DFT results

The step along [3-31] on the (110) surface of molybdenum disilicide (MoSi2) (C11b structure, unreconstructed, one layer high, from the vicinal (2 1 -3) surface with terraces 3.4 Å wide) was studied in LDA on rescaled PBEsol geometries (remark: such dipoles came out smaller than the few measured ones), where its step-edge dipole p_step per unit cell along the step (positive if the work function drops) equals 0.009 D.